Within r2SCAN, LaPt3Ga4 in P4/mmm, No. 123 is found to have a volume of 18.9 Å³ per atom.
Within r2SCAN, AgW3O9F in Cc, No. 9 is found to have a volume of 13.4 Å³ per atom.
Within r2SCAN, V3PtC in Pm-3m, No. 221 is found to have a volume of 12.4 Å³ per atom.
Within r2SCAN, Ce5Si4 in P41212, No. 92 is found to have a volume of 26.2 Å³ per atom.
Within r2SCAN, TiNb6Mo3 in P21/m, No. 11 is found to have a volume of 17.1 Å³ per atom.
Within r2SCAN, YbBiO4 in P2/c, No. 13 is found to have a volume of 12.7 Å³ per atom.
LiBaCeS3 in Cmcm was studied in r2SCAN+rVV10, where its volume equals 25.1 Å³ per atom.
Within r2SCAN, Y2NpPuO8 in Pmmm is found to have a volume of 12.6 Å³ per atom.
Within r2SCAN, D03 YMg3 in Fm-3m, No. 225 is found to have a volume of 24.4 Å³ per atom.
Within r2SCAN, Rb2NaCdF6 in Fm-3m, No. 225 is found to have a volume of 16.5 Å³ per atom.
Within r2SCAN+rVV10, C20H32CoN10O8 in P-1, No. 2 is found to have a volume of 9.0 Å³ per atom.
Within r2SCAN, LaYGa in Pnma, No. 62 is found to have a volume of 29.1 Å³ per atom.
BaPd2Se4 in P21/m, No. 11 was studied in r2SCAN+rVV10, where its volume equals 25.0 Å³ per atom.
Within r2SCAN+U, Cs2NaV3F12 in R-3 is found to have a volume of 16.4 Å³ per atom.
Li2TaNbIr2Al2 in P-4m2, No. 115 was studied in r2SCAN, where its volume equals 14.4 Å³ per atom.
Within r2SCAN, Ti5NbGa3 in P63/mcm, No. 193 is found to have a volume of 16.1 Å³ per atom.